Calculated properties

At the MACE-MPA-0 (machine-learned potential) level, the (11-20) surface of CrNaSe2 (space group No. 166) (5.5 Å slab) shows a surface formation energy of 0.6 J m-2. At the PET-MAD-S 1.6 (machine-learned potential) level, the (0 0 1) surface of Nb5Te4 (space group No. 87) (3.6 Å slab) shows a surface formation energy of 1.2 J m-2. According to DFT-PBEsol, the (11-20) surface of ZnCdSSe (space group No. 156) (6.0 Å slab) has a surface formation energy of 0.3 J m-2. At the DFT-r2SCAN level, the (010) surface of NaCdSb (space group Pnma) (4.7 Å film) shows a surface formation energy of 0.5 J m-2. According to DFT-PBEsol, the (0 1 0) surface of CrB-type YGe (space group No. 63) (10.8 Å slab) has a surface formation energy of 1.1 J m-2. At the DFT-PBEsol level, the (11-20) surface of InGaSbBi (space group No. 160) (9.1 Å slab) shows a surface formation energy of 0.4 J m-2. According to SevenNet-0 (machine-learned potential), the (001) surface of pyrite-type SnO2 (space group Pa-3) (10.3 Å film) has a surface formation energy of 1.3 J m-2. At the RPBE level, the (0 1 0) surface of ordered PtGe0.5Si0.5 (space group No. 11) (5.5 Å slab) (remark: doubtful: it includes the strain energy of another functional's geometry) shows a surface formation energy of 1.2 J m-2. According to MACE-MPA-0 (machine-learned potential), the (010) surface of Ta3As2P (space group Imm2) (15.2 Å film) has a surface formation energy of 2.3 J m-2. According to DFT-PBE, the (11-20) surface of Sn2Ni2ZrHf (space group No. 160) (8.5 Å slab) (remark: doubtful: it includes the strain energy of another functional's geometry) has a surface formation energy of 2.0 J m-2. According to DFT-PBE, the (0 0 1) surface of rock-salt SrS (space group No. 225) (8.9 Å slab) (remark: doubtful: it includes the strain energy of another functional's geometry) has a surface formation energy of 0.4 J m-2. At the DFT-PBE level, the (10-10) surface of Ti2ZrN3 (space group No. 164) (8.0 Å slab) (remark: doubtful: it includes the strain energy of another functional's geometry) shows a surface formation energy of 2.6 J m-2. At the DFT-r2SCAN level, the (0 1 0) surface of Co2WVSi2 (space group No. 26) (6.8 Å slab) (remark: doubtful: it includes the strain energy of another functional's geometry) shows a surface formation energy of 3.1 J m-2. According to DFT-PBE, the (100) surface of FeB-type TiSi (space group Pnma) (6.5 Å film) (remark: doubtful: it includes the strain energy of another functional's geometry) has a surface formation energy of 2.3 J m-2. According to rev-vdW-DF2, the (1 0 0) surface of LiSbTe2 (space group No. 113) (7.3 Å slab) (remark: doubtful: it includes the strain energy of another functional's geometry) has a surface formation energy of 0.4 J m-2. According to DFT-r2SCAN, the (1 1 0) surface of Mo2W (space group No. 139) (8.9 Å slab) has a surface formation energy of 3.2 J m-2. At the DFT-PBE level, the (1 1 0) surface of NiTiGe2 (space group No. 31) (9.8 Å slab) shows a surface formation energy of 0.7 J m-2. At the MACE-MPA-0 (machine-learned potential) level, the (10-10) surface of wurtzite InAs (space group P63mc) (7.6 Å film) shows a surface formation energy of 0.4 J m-2. Experimentally, InAs (F-43m) has a surface energy of 0.43 J/m² (single crystal, (110) face, indentation). According to DFT-PBE, the (100) surface of Ca4AsSbO (space group I4mm) (6.8 Å film) (remark: doubtful: it includes the strain energy of another functional's geometry) has a surface formation energy of 0.9 J m-2. At the DFT-PBE level, the (11-20) surface of rhombohedral Bi (space group R-3m) (11.5 Å film) shows a surface formation energy of 0.4 J m-2. In the lab, Bi (phase not stated) shows a mean surface energy of 0.521 J/m² (512 K, in vacuum or argon). At the DFT-PBE level, the (0 0 1) surface of ordered W0.5Mo0.5Si2 (space group No. 141) (11.7 Å slab) (remark: doubtful: it includes the strain energy of another functional's geometry) shows a surface formation energy of 2.5 J m-2. At the revPBE level, the (111) surface of LaIn3 (space group Pm-3m) (8.1 Å film) (remark: doubtful: it includes the strain energy of another functional's geometry) shows a surface formation energy of 0.6 J m-2. According to DFT-PBE, the (1 1 1) surface of CaF2-type CoSi2 (12.3 Å slab) (remark: doubtful: it includes the strain energy of another functional's geometry) has a surface formation energy of 1.6 J m-2. According to PET-MAD-S 1.6 (machine-learned potential), the (10-10) surface of Mg2Cu3Si (space group P63/mmc) (8.6 Å film) has a surface formation energy of 1.4 J m-2. According to PET-OMAD-S (machine-learned potential), the (11-20) surface of ZnHg2Cd2Te5 (space group No. 160) (4.6 Å slab) has a surface formation energy of 0.2 J m-2. According to PET-OMat-S (machine-learned potential), the (110) surface of L10 AuAg (space group P4/mmm) (6.2 Å film) has a surface formation energy of 0.9 J m-2. According to PET-OMAD-S (machine-learned potential), the (10-10) surface of Ga3LiNa2S3Se3 (space group No. 157) (11.1 Å slab) (remark: doubtful: the cells may differ in a second way, such as a distortion that only some of them made, so their differences needn't come from the stated change) has a surface formation energy of 0.0 J m-2. According to SevenNet-l3i5 (machine-learned potential), the (0 0 1) surface of FeAgAs (space group No. 129) (18.3 Å slab) has a surface formation energy of 0.4 J m-2. According to WC, the (1 0 0) surface of Cu2BaPAs (space group No. 107) (6.1 Å slab) (remark: doubtful: it includes the strain energy of another functional's geometry) has a surface formation energy of 0.9 J m-2. According to AM05, the (0 1 0) surface of ordered Ga0.75Al0.25As (space group No. 8) (10.2 Å slab) (remark: doubtful: it includes the strain energy of another functional's geometry) has a surface formation energy of 0.7 J m-2. At the rev-vdW-DF2 level, the (1 1 0) surface of B2 RhY (14.4 Å slab) (remark: doubtful: it includes the strain energy of another functional's geometry) shows a surface formation energy of 1.5 J m-2. At the PBE+D3(BJ) level, the (11-20) surface of Al2CTe (space group No. 160) (9.1 Å slab) (remark: doubtful: it includes the strain energy of another functional's geometry) shows a surface formation energy of 0.7 J m-2.